Q: What does PBEsol (partly with r2SCAN force constants) + T-matrix and Boltzmann transport give for a substitutional F impurity at the C site in 4H-SiC (4H structure, off-center F_C(h) with charge -1 at 1 × 10²⁰ cm⁻³, phonon scattering by carriers excluded, direction-averaged) (remark: the same calculation in r2SCAN missed its lab check on dopants that give free carriers; the defect's scattering is probably a little low; from a small supercell, whose images affect the defect strongly)?
A: The κ_lat at room temperature with boundary scattering (L = 20 nm) is 22.1 W m⁻¹ K⁻¹, the κ_lat at room temperature with boundary scattering (L = 100 nm) is 41.6 W m⁻¹ K⁻¹ and the κ_lat at room temperature with boundary scattering (L = 1000 nm) is 67.4 W m⁻¹ K⁻¹.